Crystal; Symmetry; System; Theory; Size of cubic forces relative to harmonic forces in per cent for classical thermal motion; Four-phonon percentage of the total scattering rate of heat-carrying phonons; Coherence contribution to lattice thermal conductivity in percent
Zn2In2S5; R3m; at 300 K; r²SCAN+rVV10; 20; 14; 4
GaAl2CrS6; C2/c; at 300 K; r2SCAN; 17; 10; 7
GaS (gallium monosulfide); R-3m; at 300 K; r²SCAN+rVV10; 16; 10; 0.00
Pt2Te3; R-3m; at 600 K; r²SCAN+rVV10; 25; 12; 3
MgTi2VO6; R3; at 600 K; r²SCAN+U; 22; 6; 13
SrB2C2; I4/mcm; at 300 K; r2SCAN; 12; 4; 1
GaSiAsS; P3m1; at 600 K; r²SCAN+rVV10; 22; 17; 0.00
WMoTe2Se2; P-6m2; at 600 K; r²SCAN+rVV10; 19; 6; 0.00